[BEEF-vdW] Pd12CuSb3 in P4/mmm, neutral Sb vacancy (site 1 of 2), 32-atom cell, from the pure elements (remark: doubtful: it includes the strain energy of another functional's geometry): formation energy = 2.19 eV
[rVV10] ZrTa2MoS8 (zirconium tantalum molybdenum sulfide) in Pmm2, Mo_Ta (q = 0) (site 1 of 2), 24-atom cell, from the pure elements: formation energy = 0.93 eV
[rVV10] Hf2VS3Se3 in P1, v_Se (q = 0) (site 2 of 3), 36-atom cell, from the pure elements: formation energy = 0.92 eV
[r2SCAN meta-GGA] Sr3Nb2O7 (strontium niobium oxide) in I4/mmm, V_Nb (q = 0), 24-atom cell, from the pure elements: formation energy = 5.86 eV
[PET-OMat-S (machine-learned potential)] MgZn5S2Se4 in Cm, V_Zn (q = 0) (site 1 of 5), 24-atom cell, from the pure elements: formation energy = 3.40 eV
[GGA-PBEsol] Hf2PtSi2 (hafnium platinum silicide) in P4/mbm, Pt_Hf (q = 0), 40-atom cell, from the pure elements: formation energy = 1.73 eV
[vdW-DF3-opt2] LaAuSTe in Pbcm, neutral Au vacancy, 32-atom cell, from the pure elements (remark: doubtful: it includes the strain energy of another functional's geometry): formation energy = 0.54 eV
[PBEsol+D3(BJ)] Mg3ZnO4 (magnesium zinc oxide) in P-43m, Zn_Mg (q = 0), 32-atom cell, from the pure elements (remark: doubtful: it includes the strain energy of another functional's geometry): formation energy = 2.42 eV
[rVV10] CdHg2S2Se in C2, Cu_i (q = 0), 24-atom cell, from the pure elements: formation energy = 0.95 eV
[GGA-PBEsol] MgPd3In3 intermetallic in R-3m, V_In (q = 0), 28-atom cell, from the pure elements (remark: doubtful): formation energy = 1.59 eV
[HSE06 hybrid DFT] GaAl3P2As2 in Cmm2, V_P (q = 0), 32-atom cell, from the pure elements (remark: doubtful: it includes the strain energy of another functional's geometry): formation energy = 4.54 eV
[DFT-LDA] In3AlP3As in Cm, neutral As vacancy (site 2 of 2), 32-atom cell, from the pure elements (remark: doubtful: it includes the strain energy of another functional's geometry): formation energy = 3.15 eV
[rev-vdW-DF2] NaIrS2 (sodium iridium sulfide) in R-3m, V_Na (q = 0), 28-atom cell, from the pure elements (remark: doubtful: it includes the strain energy of another functional's geometry): formation energy = 1.81 eV
[PET-OMat-S (machine-learned potential)] VRuAg2 intermetallic in P4/nmm, neutral vanadium antisite on the ruthenium site, 32-atom cell, from the pure elements: formation energy = 0.69 eV
[SevenNet-0 (machine-learned potential)] TaPt intermetallic in P4/nmm, Ta_Pt (q = 0), 32-atom cell, Pt-rich: formation energy = 1.80 eV
[OFR2] InB4Sb5 in Cm, In_Sb (q = 0) (next to 3 B), 30-atom cell, from the pure elements (remark: doubtful: it includes the strain energy of another functional's geometry): formation energy = 0.59 eV
[AM05] CsCd4P3 (cesium cadmium phosphide) in P4/mmm, H_i (q = 0), 32-atom cell, from the pure elements (remark: doubtful: it includes the strain energy of another functional's geometry): formation energy = 0.48 eV
[r2SCAN meta-GGA] Hf3Co in Cmcm, neutral Co vacancy, 24-atom cell, Co-rich: formation energy = 1.38 eV
[r2SCAN meta-GGA] Hf4BN3 in Pm-3m, V_B (q = 0), 32-atom cell, from the pure elements: formation energy = 1.18 eV
[DFT-LDA] InGa7As2Sb6 in P1, neutral Ga vacancy (site 1 of 7), 32-atom cell, from the pure elements (remark: doubtful: it includes the strain energy of another functional's geometry): formation energy = 2.36 eV
[GGA-PBEsol] HfTi4C2N3 in R3m, neutral Hf vacancy, 40-atom cell, from the pure elements: formation energy = 5.12 eV
[GGA-PBEsol] LaPd6Te2 (lanthanum palladium telluride) in Cm, V_Pd (q = 0) (next to 4 La and 8 Pd), 36-atom cell, from the pure elements: formation energy = 1.26 eV
[BEEF-vdW] CoP2O7 in C2, Co_P (q = 0), 30-atom cell, from the pure elements (remark: doubtful: it includes the strain energy of another functional's geometry): formation energy = 5.01 eV
[HSE06 hybrid DFT] Hf3Pd4 intermetallic in R-3, O_i (q = 0), 28-atom cell, Hf-rich (remark: doubtful: it includes the strain energy of another functional's geometry): formation energy = -2.99 eV